Calculated properties

- CsTe2O6 [R-3m]: r²SCAN κL along a at 300 K (BTE, r2SCAN) 2.45 W/(m K), κL along b at 300 K (r2SCAN, phonon BTE) 2.45 W/(m K), κL along c at 300 K (r2SCAN-BTE) 2.54 W/(m K), mean free path above which phonons carry half of the heat at 300 K (Boltzmann transport, r²SCAN) 10.0 nm, directionally averaged lattice thermal conductivity κl at 300 K for a monoisotopic composition (Peierls–Boltzmann equation, r2SCAN) 2.49 W/(m K), proportion of heat-carrying phonon scattering due to four-phonon interactions in an r2SCAN BTE calculation at 300 K 12.4 %
- Mg4TiN4 [P-1]: Boltzmann equation in r²SCAN relative coherence contribution to the lattice thermal conductivity at 300 K (BTE, r2SCAN) 4.65 %, ratio of largest to smallest principal lattice thermal conductivity at 300 K from the phonon Boltzmann equation at the r²SCAN level 1.23, κ_lat along the lowest-conductivity axis (T = 300 K, BTE, r²SCAN) 11.86 W/(m K), mean relative spectral width of the phonon modes at 300 K from Boltzmann transport theory at the r²SCAN level 1.14 %, Tr(κL)/3 (r2SCAN, T = 300 K) 12.94 W/(m K)
- YCu4Si2 [P42/mnm]: r²SCAN average volume per atom 14 A^3/atom
- CaAg10Zn2 [Fmmm], (101) facet: r²SCAN surface formation energy 1.0 J/m2
- Li7NbO6 [P1]: HSE06 calculated direct band gap 5.72 eV, calculated electronic band gap Eg with SOC included 5.50 eV, density 3.17 g/cm³, decomposition energy (negative if stable) 20 meV atom⁻¹
- CuAu-type InGaP2: HSE06 formation energy per atom -0.4 eV/atom
- ScInTe3 [R3m]: HSE06 HSE06 hole DOS mass 0.50 m0, valence-band Nv*K* at the HSE06 level 1.6, hole mass mh along the lowest-mass direction with the HSE06 hybrid functional 0.25 m0, maximum effective mass of holes over all directions with the HSE06 hybrid functional 3.17 m0, HSE06 minimum direct VB1–VB2 splitting near the VBM 0.08 eV, assured valence-band Fermi surface complexity factor Nv*K* from HSE06 1.6
- Hf3ZrC2 [R-3m]: the Boltzmann equation for a metal (on r²SCAN's electron-phonon coupling, with PBEsol's spin-orbit correction) electron λ_mfp (300 K, r2SCAN, any SOC correction applied) 4.8 nm, r2SCAN electron-phonon resistivity at 300 K, SOC-corrected where applicable 39.04 μΩ cm, line resistivity at 8 nm linewidth and 300 K (square cross-section, r2SCAN with any spin-orbit coupling correction) 49.9 μΩ cm, electron transport relaxation time τtr at 300 K (Drude model, r2SCAN, incl. any SOC correction) 10.2 fs, ratio of the resistivity along the least conductive direction to that along the most conductive 1.74, intrinsic (phonon-limited) resistivity along the easy transport direction at 300 K 33.52 μΩ cm
- Sc3As2Te [I4/mmm]: the bands' velocities (r²SCAN, with PBEsol's spin-orbit correction) r2SCAN plasma energy including any spin-orbit correction 3.89 eV
- EuCu3O4 [Pm-3n]: r²SCAN+U shear modulus of elasticity 60 GPa, Young's modulus 160 GPa
- Ge2TeSe2 [Cc]: r²SCAN+rVV10 density 4.07 g/cm³, decomposition energy (negative if stable) 143 meV atom⁻¹, cohesive energy 3.27 eV/atom
- Ta4FeGa [P3m1]: r²SCAN density 14.39 g/cm³, decomposition energy (negative if stable) 150 meV atom⁻¹, cohesive energy 6.59 eV/atom, total density of states (TDOS) at EF 0.67 per eV per atom
- CaIn5O8 [F-43m]: Meep, on r²SCAN wire-grid polarisation extinction ratio for 365 nm light 0.8 dB, TM transmittance of the wire-grid polarizer at 365 nm 92 %
- Bi3W2AsO12 [P1]: derived from AMSET without the carriers' screening of phonons (r²SCAN's bands fitted to HSE06's, with spin-orbit coupling), and from the phonons' Boltzmann equation (r²SCAN) peak n-type ZT at 900 K with the lattice thermal conductivity scaled from 300 K 0.2
- Heusler Co2FeGe [Fm-3m]: r²SCAN+DMFT at 600 K with a fixed double counting, paramagnetic, from the conductivity under 0.5 eV DMFT plasma energy from the partial conductivity sum rule with a cutoff of 0.5 eV 3.63 eV
- CdZnSn2As4 [I-4]: HSE06+D3 total magnetic moment per atom 0.0 μB/atom
- Al2SbP [I-42d]: phonons at Γ and the response to a field (r²SCAN) relative permittivity εr (static, AMSET input) 10.9, effective energy of the polar optical phonons 52 meV
- NiRu3Al4 [Pmmm]: r²SCAN bulk modulus B0 209 GPa
- Lu2MoO6 [C2/c]: r²SCAN shear modulus of elasticity 58 GPa, Young's modulus 152 GPa
- K2NiF4-type Ca2GeO4 [I4/mmm]: r²SCAN0 calculated direct band gap 7.14 eV, density 4.50 g/cm³, decomposition energy (negative if stable) 97 meV atom⁻¹ [measured: density 4.42 g/cm³ (K2NiF4 type, 298 K, X-ray density, X-ray powder diffraction)]
- NdBrF2 [P21/m]: r²SCAN+rVV10 shear modulus of elasticity 27 GPa, Young's modulus 71 GPa
- Cr8Ru [I4/mmm]: r²SCAN maximum local moment m_max 2.51 μ_B, saturation magnetisation μ_0M_s 0.00 T, absolute spin polarisation at the Fermi level 0.00 %, lowest energy among non-FM spin configurations, referenced to FM -253 meV per magnetic atom
- Gd2Co2Al [Immm]: PBEsol average current spin polarisation with electron–phonon scattering alone -8 %, max. current spin polarization P_max over all directions (e–ph scattering only) 20 %, magnitude of the average transport spin polarization (electron–phonon scattering only) 8 %, intrinsic (phonon-limited) resistivity along the easy transport direction at 300 K 39.89 μΩ cm
- Sc3As2Se [Pmmn]: r²SCAN density 4.91 g/cm³, decomposition energy (negative if stable) 14 meV atom⁻¹, cohesive energy 5.10 eV/atom, total density of states (TDOS) at EF 0.32 per eV per atom